DFT results

Mg2YPd4Al [R-3m], (11-20) surface, 11.3 Å film; HISS; vacuum work function: 3.9 eV